* reduced-density amorphous InGaZnO4 (ρ = 4.75 g cm⁻³), Zn atom (bonded to 3 O; to 4 O without the defect; 3.36 Å from the defect) at interstitial H (charge -1; as a hydroxyl; nearest metals Ga at 2.4 Å, Zn at 2.6 Å, In at 2.8 Å, Zn at 3.3 Å and Zn at 3.4 Å): r²SCAN (remark: not checked against measurements; a learned potential made the glass; metals trap two of the electrons, and in HSE06 such forms are almost never as stable as charge +1; includes a lasting rearrangement of the glass; without the cell's charged background, about 0.2 eV higher per unit of positive charge; with the core hole its sign may differ) initial-state Zn 1s binding energy relative to the average for zinc in the defect-free film 0.28 eV, initial-state Zn 1s core-level binding energy shift relative to the same atom in the defect-free structure 0.79 eV